Calculated properties

LAK on r²SCAN geometries predicts that an O atom (bonded to 3 Ga at 1.82 to 1.96 Å) in amorphous Ga-Zn oxide (Ga:Zn = 2:1) (defect-free, quenched sample 3) (remark: such values missed their lab check; a learned potential made the glass) has a ¹⁷O C_Q of 3.21 MHz.

optB88-vdW//rev-vdW-DF2 gives Al(C2H5)3* dissociation to Al(C2H5)2* and C2H5* on the Al-terminated θ-CuAl2(001) surface at a precoverage of 6.2 C2H5 nm⁻² (surface cell area 1.46 nm²) (remark: the same calculation in rev-vdW-DF2 missed its lab check on clean surfaces' barriers; the surface itself rearranges; the layer has a lower arrangement that the search missed; the layer rearranges into a higher form than its reference, and a lower one may exist) an activation energy (Ea) relative to the adsorbed reactant state of 2.44 eV.

r2SCAN gives an H atom (of a hydroxyl; nearest O at 0.972 and 2.21 Å; its O has Ga at 2.01 Å (which has 5 O), In at 2.18 Å (6 O), In at 2.38 Å (6 O)) at interstitial H (charge +1; as a hydroxyl; nearest metals Ga at 2.5 Å, In at 2.6 Å, In at 2.8 Å, In at 2.8 Å and In at 3.1 Å) in amorphous indium gallium zinc oxide with an atomic ratio of In:Ga:Zn = 2:3:1 (remark: such values missed their lab check, which had only other elements; a learned potential made the glass) a nuclear quadrupole coupling constant C_Q of ²H of 0.276 MHz and an EFG asymmetry parameter η of 0.09.

r²SCAN molecular dynamics gives the recoil ejection of HfCl from the surface of a-HfO2 dosed with 0.8 HCl per nm², starting from the bare surface (HfCl launched outward along the surface normal with 25.37 eV, all its atoms at one velocity, 5 Hf-O surface bonds, Hf 2.21 Å below the highest atom, 1.19 nm² cell at 0 K, single run, the outgoing fragment being the kicked atoms with any ligands still hanging on, minus any that broke away) (remark: may be off, as the trajectory didn't conserve energy well; a learned potential made the glass) a kinetic energy associated with the fragment's normal velocity at 244.3 fs of 2.06 eV, a kinetic energy associated with the fragment's normal velocity at 283.3 fs of 1.67 eV, a kinetic energy associated with the fragment's normal velocity at 322.3 fs of 1.55 eV and a kinetic energy associated with the fragment's normal velocity at 378.46 fs of 0.58 eV.

r²SCAN with semicore states gives an O atom (bonded to 2 In and 2 Zn at 1.96 to 2.33 Å) in amorphous In-Zn oxide (In:Zn = 2:1) (defect-free, quenched sample 4) (remark: such values missed their lab check; a learned potential made the glass; the sign means little, as η is near 1) a ¹⁷O C_Q of 1.63 MHz.

r2SCAN gives the H-O interstitial pair in RuAl (ruthenium aluminide) (Pm-3m) (CsCl prototype, 108-site cell, d = 3.12 Å, non-overlapping host neighbour shells, H neighbours: 2 Ru + 2 Al, O neighbours: 2 Al + 3 Ru) a relaxation volume change ΔV_rel on pairing of 0.1 Å³, a maximum host-atom displacement of 0.32 Å, a Bader charge on H of -0.52 e, a nearest H–Ru separation of 1.68 Å, a Bader charge on O of -1.42 e and a nearest O–Al separation of 1.81 Å.

PBEsol predicts that the band of the bend of OH bonded to Si (mixed with the Si-O stretch of OH bonded to Si; motion of the slab's own bonds; the 2nd highest in wavenumber of 3 such; one mode per cell) at the reacting site after the step Hf-O-H* + ZnEt2 → Hf-O-ZnEt* + C2H6 (earlier: HfCl4 binds at O-H and loses Cl as HCl, then H2O replaces the grafted group's Cl with OH, releasing HCl (three times)) on α-cristobalite SiO2(101) with 4.9 single silanols per nm² (1.6 nm² cell) (remark: such values missed their lab check in r2SCAN+rVV10; another conformer than in r2SCAN+rVV10; the product may have lower forms) has a harmonic normal-mode frequency of 1068 cm-1.

RPBE ΔSCF on r²SCAN+rVV10 geometries predicts that a C atom (bonded to H, 2 C and Ni) of intact adsorbed NiCp2 on bare Mo(110) surface (surface coverage 0.89 nm⁻²) (remark: not checked against measurements; partly dissociated, with a bond stretched by over 18%; at best metastable, as a reacted form is lower) has a C 1s BE shift from C with 4 bonded H neighbors in CH4 vapor (WF of the adsorbate-free surface added) of -2.27 eV.

HSE06 gives the point defect Cu_Sn in cassiterite (tin dioxide) (spin-polarized, total moment 2 μB at charge state -1 and 1 μB at charge state -2) (remark: such values missed their lab check) a ΔE_rel at q = -1, initial geometry q = -2 of 0.82 eV, an electron–phonon coupling strength (Huang–Rhys factor) in charge state -1, from the geometry of charge state -2 of 14, an effective phonon energy ħΩ in charge state -1, along the -1/-2 configuration coordinate of 51 meV, a ΔE_rel at q = -2, initial geometry q = -1 of 0.86 eV, an electron–phonon coupling strength (Huang–Rhys factor) in charge state -2, from the geometry of charge state -1 of 16 and an effective phonon energy ħΩ in charge state -2, along the -1/-2 configuration coordinate of 49 meV.

r2SCAN predicts that a C vacancy near the interface of nitrided SiO2 on the polar faces of 4H-SiC (0.8 Å into the 4H-SiC from interface 2, the C face, (000-1), of 4H-SiC against nitrided SiO2, at a site bonded to 1 O + 3 Si) (remark: one site in one model; the same calculation in HSE06 missed its lab check) has an effective correlation energy U_eff at charge state 0 of 2.42 eV and an effective correlation energy U_eff at charge state -1 of 0.15 eV.

optB88-vdW//rev-vdW-DF2 gives the reaction Al(CH3CH(CH2)CH3)(dmap)* → Al(CH3CH(CH2)CH3)* + dmap* on Al-terminated NiAl(100) (dmap: 1-dimethylamino-2-propoxide) (remark: the same calculation in rev-vdW-DF2 missed its lab check; DFT didn't follow the whole path) an activation energy (Ea) relative to the adsorbed reactant state of 0.75 eV.

rev-vdW-DF2 gives SiH2Cl2* on Si-terminated C54-TiSi2(111) precovered by F* at 15.4 nm⁻² (surface cell area 1.36 nm²) (remark: this method missed its lab check on clean surfaces; the surface itself rearranges; the layer rearranges into a lower form than its reference; an adsorbed state may be short-lived; may include a further rebuilding of the surface; it binds differently on the clean surface) a ΔE_ads relative to the clean surface (positive = weaker adsorption) of 0.11 eV.

binary-encounter-Bethe (BEB) theory on G0W0 levels//ωB97X-D3(BJ) gives gaseous Ir(CO)3(NO) (name: tricarbonyl(nitrosyl)iridium) (remark: not checked against measurements) an electron-impact ionization rate constant (Maxwellian EEDF, Te = 2 eV) of 5.6e-16 m³/s, an electron-impact ionization rate constant (Maxwellian EEDF, Te = 3 eV) of 3.8e-15 m³/s, an electron-impact ionization rate constant (Maxwellian EEDF, Te = 5 eV) of 2.3e-14 m³/s and an electron-impact ionization rate constant (Maxwellian EEDF, Te = 10 eV) of 1.1e-13 m³/s.

HSE06 + transition-state theory with a kT/h prefactor predicts that a normal Si-O bond near the interface of a-SiO2 on beta-Ga2O3(-201) (1.7 Å into the amorphous SiO2 from interface 1, total charge 0, reaction: Si-O + H2 → Si-H + H-O) (remark: one path at one site in one model; the bonds that change differ from those named; an end point may not be fully relaxed; more than one step, with one saddle converged; not checked against measurements) has a log10 of the ZPE-corrected reverse rate constant in s⁻¹ at 125 °C of -6.6 and a log10 of the ZPE-corrected reverse rate constant in s⁻¹ at 400 °C of 1.6.

r²SCAN-D4/SMD//B3LYP-D4 predicts that the splitting of the Si–F bond in Si(SiH3)3–F (a cluster mimicking Si after halogen-based etching) by molecular water under aqueous conditions (without additional explicit water molecules, etchant 1 mol L⁻¹, direct path (no adduct)) (remark: this method missed its lab check; the change with temperature is unreliable) has a log10 of the pseudo-first-order Eyring rate constant per bond in s⁻¹ at 80 °C in pure water of -6.7 and a log10 of the pseudo-first-order Eyring rate constant per bond in s⁻¹ at 160 °C in pure water of -3.9.

r2SCAN predicts that V_O with 2 added F near the m-HfO2(001)/a-SiO2 interface (interface 1, 0.7 Å deep in the monoclinic HfO2) (remark: one site in one model; a metastable level in HSE06; includes a wider rearrangement of the stack; involves a charge at which the stack's own anions bond to each other; the same calculation in HSE06 missed its lab check) has an E(+2/+1) − Ev, m-HfO2 of 0.36 eV.

PBEsol on HSE06 geometries gives Hg on Si's site in 4H-SiC (P63mc) (4H polytype, charge 0, spin 1, on the hexagonal site of Si, about Cs symmetry, nucleus: Si with 4 C at 1.85 to 1.89 Å, 1.85 Å from the atom with the most spin, mean of 4 alike) (remark: the isotropic part lacks core polarization) an isotropic HFCC of ²⁹Si of 5.92 MHz and an A_dip(²⁹Si) (A∥ = A_iso + 2A_dip) of -0.16 MHz.

r²SCAN on r²SCAN+rVV10 geometries predicts that the adsorbed product of the step WF5* → WF4* + F* (earlier: WF6 dissociates at its bond to F) on TiN(100) (clean surface) (surface coverage 0.86 nm⁻²) (remark: the product may have lower forms) has an adsorbate-modified work function of 4.25 eV.

RPBE on r²SCAN+rVV10 geometries gives Y adatom on free-standing O-doped 1H-MoSe2 monolayer (one upper-face Se replaced by O) (remark: the same calculation in r2SCAN+rVV10 missed its lab check) a binding energy at the most stable site, relative to the free atom (positive = bound) of 2.50 eV, a saddle-point energy for permeation relative to the free atom of -0.13 eV, an energy of the lowest-energy site referenced to the adatom on the pristine sheet of -1.11 eV and a saddle-point energy for permeation through the sheet, relative to an adatom on the pristine sheet of 1.27 eV.

one-shot HSE06 on r²SCAN+rVV10 orbitals and geometries predicts that a free-standing brookite TiO2(111) slab with 4 cation layers (hkl in the 9.2 × 5.4 × 5.1 Å cell setting, 4 HF/74 Å² adsorbed on each face) (remark: not checked against measurements; sensitive to the arrangement of H) has an ionization potential change ΔI compared with the bare slab (bulk valence band top to vacuum level, both faces averaged) of 0.53 eV.

r2SCAN predicts that the B_Be–F_O pair in α-beryllium oxide (charge 0, C1 symmetry, atom: the defect's B, with 3 O and 2 Be as neighbours) has an on-site force constant along the stiffest axis (all other atoms fixed) of 34.9 eV/Å², a middle eigenvalue of the on-site force-constant matrix with all other atoms held fixed of 22.3 eV/Å² and an on-site force constant along the softest direction (all other atoms fixed) of 18.0 eV/Å².

LAK on r²SCAN geometries predicts that AlAs (F-43m) with Zn on 3.12% of the Al sites (6.8×10²⁰ cm⁻³) (periodic array of neutral dopants, at the undoped r2SCAN lattice, no spin-orbit coupling) (remark: the same calculation in HSE06 missed its lab check) has a hole optical effective mass of 0.575 m_e and an unscreened plasma frequency of 1.28 eV.

PBEsol ΔSCF on r²SCAN+rVV10 geometries gives a Cl atom (in Cl2Si; bonded to Si; one of 2 alike) of reacted SiH2Cl2 (split into Cl2Si (on Pd) and 2 × H (on Pd)) on bare Pd(111) surface (surface coverage 0.95 nm⁻²) (remark: its lab check passed, but had no case like this; other products may be lower) an EB(Cl 2p3/2) (EF = 0, calibrated to one experimental line) of 198.61 eV.

RPBE//r²SCAN+rVV10 predicts that the etch step COF2(g) → COF (on 1 As) + F (on 1 In) (COF2 breaking its C-F bond) on InAs(110) at zero adsorbate coverage (1.57 nm² surface cell) (remark: not checked against measurements; a higher saddle may lie on the way; the path starts from an adduct; the saddle covers only a later part of the step; the saddle covers only part of the step) has a barrier height for the reverse reaction of 1.32 eV.

PBEsol ΔSCF on r²SCAN+rVV10 geometries predicts that a C atom (in C4H10Ga; bonded to 2 H, C and Ga; one of 2 alike) of reacted GaEt3 (split into C4H10Ga (on Al) and C2H5 (on Al)) on bare Al(111) surface (surface coverage 0.91 nm⁻²) (remark: its lab check passed, but had no case like this; other products may be lower) has an EB(C 1s) (EF = 0, calibrated to one experimental line) of 283.69 eV.

ωB97M-V//ωB97X-D3(BJ) gives the post-reaction complex of the ligand exchange GeH4 + AlI3 → GeH3I + AlHI2 in the gas phase (calculated as a singlet) (remark: not checked against measurements) a ΔH(298 K) relative to separated reactants of 21.1 kJ mol⁻¹.

r²SCAN+rVV10 gives a vacuum-separated ZrO2 (101) slab containing 8 cation planes and constructed from the non-centrosymmetric orthorhombic structure (space group Pca2_1) (top and bottom surfaces each with 5 adsorbed H2O per 37 Å² cell, polar direction c) (remark: not checked against measurements; it may have no barrier to the lower form; only metastable) a relative change in interlayer spacing from the bulk value for cation layers 1 and 2 (layer 1 at the positive face of the polarisation) of -7.8 %, a relative change in interlayer spacing from the bulk value for cation layers 3 and 4 (layer 1 at the positive face of the polarisation) of 0.8 %, a relative change in interlayer spacing from the bulk value for cation layers 4 and 5 (layer 1 at the positive face of the polarisation) of 0.7 %, a relative change in interlayer spacing from the bulk value for cation layers 5 and 6 (layer 1 at the positive face of the polarisation) of 1.0 % and a relative change in interlayer spacing from the bulk value for cation layers 6 and 7 (layer 1 at the positive face of the polarisation) of 0.8 %.

LAK on r²SCAN geometries gives an H atom (of a hydroxyl; nearest O at 0.973 and 1.98 Å; its O has Zn at 1.91 Å (which has 4 O), In at 2.18 Å (6 O)) at interstitial H (charge +1; as a hydroxyl; nearest metals Zn at 2.4 Å, Ga at 2.6 Å, In at 2.7 Å, Ga at 2.9 Å and Ga at 3.3 Å) in amorphous indium gallium zinc oxide with an atomic ratio of In:Ga:Zn = 1:4:1 (remark: such values missed their lab check, which had only other elements; a learned potential made the glass) a nuclear quadrupole coupling constant C_Q of ²H of 0.271 MHz and an EFG asymmetry parameter η of 0.04.

r2SCAN predicts that an In atom (with a share of the trapped electrons; neighbours O at 2.15, 2.15, 2.16 and 2.32 Å; nearest metal Ga at 2.96 Å; 1.74 Å from the defect) at an O vacancy (charge 0; the missing O was bonded to 3 In and 1 Ga; nearest metals In at 1.7 Å, Ga at 1.8 Å, In at 2.2 Å, In at 2.6 Å and Ga at 3.0 Å) in amorphous In-Ga oxide (In:Ga = 1:1) (remark: such values missed their lab check, which had only other elements; a learned potential made the glass) has a ¹¹⁵In C_Q of 146 MHz and an EFG asymmetry parameter η of 0.45.

CCSD(T)//ωB97X-D3(BJ) gives gaseous Se(OiPr)2 (name: diisopropoxoselenium) (remark: not checked against measurements) a first vertical ionization energy of 8.39 eV, an ionization energy (adiabatic) of 7.89 eV, an EA (adiabatic) of 0.79 eV and an anion VDE of 2.67 eV.

HSE06 predicts that the point defect Si_i in gallium aluminum phosphide (GaAl3P4) (P-43m) (ordered alloy) has a shortest Si–P separation, defect charge +1 of 2.25 Å, a shortest Si–Ga separation, defect charge 0 of 2.26 Å and a shortest Si–Ga separation, defect charge -1 of 2.28 Å.

rev-vdW-DF2 on r²SCAN+rVV10 geometries predicts that the reaction Se-Se + HCl → Se-Cl + H-Se of one molecule with one Se-Se bond in As2Se3 glass (averaged over 2 representative bonds) (remark: the same calculation in r2SCAN+rVV10 missed its lab check on reaction energies; a learned potential made the glass; many such bonds gave no path; includes a settling of the glass itself; at some sites it includes a settling of the glass itself) has an E(product) − E(empty glass) − E(free molecule) of 0.57 eV.